Calculated properties

1. Mg6ZnO7 (R-3m), +1% biaxial strain in the (11-20) plane, other dimensions held: DFT-PBE hole mass (harmonic mean over directions) 1.633 m_e, energy relative to the unstrained cell 2.073 meV/atom, mean in-plane stress, positive in tension 3.713 GPa
2. KScZr2O6 (Pmm2), at 6 GPa: vdW-DF2 (remark: doubtful) hole mass (harmonic mean over directions) 2.157 m_e